AlN(10$\bar{1}$0) with 1 ML of OH on Al and 1 ML of H on N (1 ML = one per top-layer atom of that element), surface O atom (bonded to H and Al, and to Ti of the adsorbate; donating an H bond to O; level with the adsorbate-free surface's top heavy atom; one of 2 alike) beside intact adsorbed TiCl4, coverage 1.08 per nm² | r2SCAN+rVV10 (remark: the surface is metastable, as it has a lower form) | bond distance R(O–H): 0.98 Å | bond distance R(O–Al): 1.77 Å | surface–adsorbate O–Ti bond length: 2.15 Å | r(H···O) as hydrogen-bond donor: 2.01 Å
zinc-blende ZnS(110) with a monolayer of H$_{2}$S (one per top-layer Zn) that is one-third dissociated to SH and H, surface Zn atom (bonded to 3 S, and to O of the adsorbate; 2.2 Å below the adsorbate-free surface's top heavy atom) beside reacted O3 (split into HO2 (with H from the slab, on S) and HOS (with SH from the slab, on Zn)), coverage 0.82 per nm² | r2SCAN ΔSCF on r2SCAN+rVV10 geometries (remark: its lab check passed, but had no case like this; the surface is metastable, as it has a lower form; other products may be lower) | Zn 2p3/2 BE shift from the substrate signal: 0.38 eV | initial-state Zn 2p3/2 chemical shift referenced to the substrate signal: 0.09 eV | Zn 2p3/2 final-state shift vs. the substrate line: 0.29 eV
amorphous indium zinc oxide with an atomic In:Zn ratio of 2:1, In atom (bonded to 6 O; 3.05 Å from the defect) at an O vacancy holding two H (charge +2; as one H on metal and a hydroxyl; the missing O was bonded to 4 In; nearest metals In at 1.9 Å, In at 2.0 Å, In at 2.4 Å, In at 2.6 Å and In at 3.3 Å) | HSE06 on r2SCAN geometries (remark: such values missed their lab check, which had only other elements; a learned potential made the glass; includes a lasting rearrangement of the glass) | QCC C_Q for In-115: -106 MHz
tetragonal (P42/nmc) phase of ZrO$_{2}$ with cation-site Sc on 3.12% of cation sites and anion-site Cl on 1.56% of anion sites, stress-free, one quasi-random Zr31ScO63Cl cell | LDA (remark: the same calculation in r2SCAN+rVV10 missed its lab check) | energy difference from the polar Pca2_1 phase, E − E(Pca2_1): 29.5 meV per formula unit